1. Sn2Ti6N [Fm-3m, no. 225]: r²SCAN states at Fermi level with spin-orbit coupling 0.48 per eV per atom
2. LuAu3 [Pmmn]: r²SCAN states at Fermi level with spin-orbit coupling 0.34 per eV per atom
3. Au2La8Si [C2/m, no. 12]: r²SCAN states at Fermi level with spin-orbit coupling 0.92 per eV per atom
4. W3NbTa6 [P21/m, no. 11]: r²SCAN states at Fermi level with spin-orbit coupling 0.97 per eV per atom, cohesive energy with spin-orbit coupling 7.48 eV/atom
5. SnAu14Mg [Amm2, no. 38]: r²SCAN states at Fermi level with spin-orbit coupling 0.32 per eV per atom
6. IrHf6Te2 [P-62m, no. 189]: r²SCAN states at Fermi level with spin-orbit coupling 0.54 per eV per atom
7. Au4YLa3 [P4/mmm, no. 123]: r²SCAN states at Fermi level with spin-orbit coupling 0.68 per eV per atom
8. Au2GeSb [R-3m]: r²SCAN states at Fermi level with spin-orbit coupling 0.42 per eV per atom